Calculated properties

Q: What does RPBE give for orthorhombic Ni2Si [Pnma, no. 62] (Co2Si structure with b < a < c, sheared on the (010) plane in the [100] direction, remaining stresses relaxed to zero) (remark: the same calculation in r2SCAN missed its lab check)?
A: The ideal shear strength (first peak of the true stress) is 5.86 GPa.